DFT results

Q: What does WC give for Hg substituting for Zn in cubic ZnAu₇ (space group Fm-3m, #225) (on 1 of 4 sublattice sites) (remark: doubtful: it includes the strain energy of another functional's geometry)?
A: The substitution energy is -0.03 eV.

Task: estimate the DFT (LDA) result for tetragonal Ni₂Mo (space group I4/mmm, #139) (remark: doubtful: it includes the strain energy of another functional's geometry).
Answer: E_form -0.02 eV/atom

Q: What does MACE-MPA-0 (machine-learned potential) give for a neutral O vacancy (site 2 of 2) in Ba2RuAlO6 (space group R-3m) (40-atom cell, from the pure elements) (remark: not the ground state)?
A: The energy of formation is 2.94 eV.

Task: estimate the HISS+SOC result for a sheet of monoclinic HfTl₂Se₃ (space group P2₁/m, #11) (layer count 1).
Answer: CBM depth below vacuum 3.19 eV

Task: estimate the hybrid DFT (HSE06) result for Cr4AlTe8 (space group F-43m).
Answer: maximum local spin moment 3.401 μ_B

Task: estimate the DFT-PBEsol result for InGaAl3O8 (space group Cm) (remark: doubtful: the cell and its end members may not have kept one structure).
Answer: energy of mixing ΔE_mix (reference states: Ga₂Al₃O₈ and In₂Al₃O₈, both in space group C2/m) 45.50 meV per atom

Q: What does OFR2 give for Y3Pd2In3 (space group P31m)?
A: The electronic DOS in a window of about ±0.4 eV centered on the Fermi energy is 0.584 states/eV per atom.

Q: What does r2SCAN+rVV10 give for CaMnCl6 (space group C2)?
A: The cell parameter a is 6.464 Å, the b is 11.24 Å and the c lattice constant is 6.066 Å.

Q: What does DFT (r2SCAN) give for monoclinic Zn₆Au₂CaSr₃ (space group Pm, #6)?
A: The ρ is 6.553 g/cm3, the mean nearest-neighbour distance is 2.830 Å, the cell parameter a is 7.660 Å, the b is 4.616 Å, the c lattice constant is 7.806 Å and the β angle of the conventional unit cell is 90.66 degrees.

Task: estimate the hybrid DFT (HSE06) result for a neutral Y vacancy in YTa2N4 (space group Cmcm) (42-atom cell, from the pure elements) (remark: doubtful: it includes the strain energy of another functional's geometry).
Answer: energy of formation 4.42 eV

Task: estimate the optB88-vdW result for the (110) surface of NaPbIrH6 (space group F-43m) (5.2 Å film).
Answer: ionisation energy 5.02 eV

Q: What does DFT (r2SCAN) give for a neutral Al-site vacancy (site 1 of 2) in defect chalcopyrite Al₂CdS₄ (35-atom cell, μi = μi(pure element)) (remark: doubtful: it includes the strain energy of another functional's geometry)?
A: The energy of formation is 6.43 eV.

Task: estimate the hybrid DFT (HSE06) result for a neutral Bi-site vacancy (site 3 of 3) in tetragonal Bi₄Pd₃CaBa₂ (space group P-4m2, #115) (supercell size: 30 atoms).
Answer: electronic DOS in a window of about ±0.4 eV centered on the Fermi energy 0.401 states/eV per atom

Task: estimate the PET-MAD-S 1.6 (machine-learned potential) result for orthorhombic Pd₂Nb₁₀Ti₃Ta (space group Pmmm, #47).
Answer: cell volume per atom 17.3 Å³/atom

Q: What does GAM give for a neutral Mg antisite on the Ca site (17-fold site) in monoclinic In₈Mg₃Ca₃ (space group C2/m, #12) (28-atom cell, μi = μi(pure element)) (remark: doubtful: it includes the strain energy of another functional's geometry)?
A: The energy of formation is 1.18 eV.

Q: What does DD-r2SCANH give for triclinic AlGaZnSe₃Te (space group P1, #1)?
A: The theoretical max. energy gap near EF is 2.974 eV and the theoretical gap between the highest occupied and lowest unoccupied levels is 2.974 eV.

Q: What does r2SCAN+SOC give for the (11-20) surface plane of rhombohedral Sn₂Pd₃Mg₂ (space group R3m, #160) (film thickness 11.2 Å)?
A: The electron work function is 4.30 eV.

Q: What does DFT-PBEsol give for Sb substituting for Te (site 2 of 3) in tetragonal Cd₃SeTe₂ (space group P-4m2, #115) (on 1 of 8 sublattice sites)?
A: The substitution energy is 1.50 eV.

Q: What does DFT (r2SCAN) give for Cu7Zn2 (space group P-62m)?
A: The E_form is -0.02 eV/atom.

Q: What does r2SCAN+rVV10 give for a neutral Pb antisite on the Y site (8-fold site) in hexagonal Pb₃NiY₅ (space group P6₃/mcm, #193) (36-atom cell, μi = μi(pure element))?
A: The energy of formation is 1.35 eV.

Q: What does hybrid DFT (HSE06) give for the (110) surface of Rh3Co7 (space group Amm2) (5.8 Å film)?
A: The theoretical bandgap energy is 0.00 eV.

Q: What does GLLB-SC give for Sn3Si2GeN8 (space group Cm)?
A: The hole effective mass (harmonic mean over directions) is 0.817 m_e.

Q: What does DFT (r2SCAN) give for the (110) surface plane of cubic PbRhZrLi (space group F-43m, #216) (film thickness 6.9 Å)?
A: The mean nearest-neighbour distance is 2.691 Å, the extent of the slab's atomic coordinates along the surface normal is 7.318 Å and the minimum interatomic distance is 2.663 Å.

Q: What does DFT (r2SCAN) give for a neutral Ga-site vacancy in trigonal GaB₂P₂Sb (space group P3m1, #156) (supercell size: 24 atoms)?
A: The mean outward displacement of first-shell atoms from the defect site is -0.158 Å and the largest displacement of a host atom is 0.224 Å.

Task: estimate the DFT (LDA) result for the (100) surface plane of tetragonal AlRh₃ (space group I4/mmm, #139) (film thickness 5.7 Å).
Answer: electron work function 5.00 eV

Task: estimate the hybrid DFT (HSE06) result for the (010) surface plane of monoclinic InZnAgSe₃ (space group Cm, #8) (film thickness 6.2 Å).
Answer: CBM depth below vacuum 4.00 eV

Q: What does DFT (LDA) give for orthorhombic Mn₃Ti₃Sc₂P₄ (space group Pmm2, #25)?
A: The net magnetic moment μ is 0.43 μ_B/atom.

Task: estimate the hybrid DFT (HSE06) result for a neutral Ni antisite on the Ge site in Heusler Ni₂LiGe (space group Fm-3m, #225) (32-atom cell, μi = μi(pure element)) (remark: doubtful: it includes the strain energy of another functional's geometry).
Answer: energy of formation 2.25 eV

Task: estimate the optB88-vdW result for Te substituting for Se (site 1 of 3) in trigonal Sn₂NbS₃Se₃ (space group P3m1, #156) (on 1 of 12 sublattice sites).
Answer: electronic DOS in a window of about ±0.4 eV centered on the Fermi energy 0.262 states/eV per atom

Q: What does HSE12 give for the (010) surface plane of monoclinic Ga₂In₂La₃ (space group C2/m, #12) (film thickness 10.4 Å)?
A: The electronic DOS in a window of about ±0.2 eV centered on the Fermi energy is 0.572 states/eV per atom.

Q: What does hybrid DFT (HSE06) give for the (110) surface plane of tetragonal Na₃BrI₂ (space group I4/mmm, #139) (film thickness 15.7 Å)?
A: The ionisation energy is 6.74 eV.

Q: What does DFT (LDA) give for monoclinic InZnIr₄Sc₈ (space group C2/m, #12) (remark: doubtful: it includes the strain energy of another functional's geometry)?
A: The energy of mixing ΔE_mix (reference states: Sc₄Ir₂In and Sc₄Ir₂Zn, both in space group R-3m) is 7.283 meV per atom.